First-principles data

Within PET-OMat-S (machine-learned potential), ordered HgSe₀.₅S₀.₂₅Te₀.₂₅ (I4̄2m) is found to have an atomic volume of 31.2 Å³ per atom.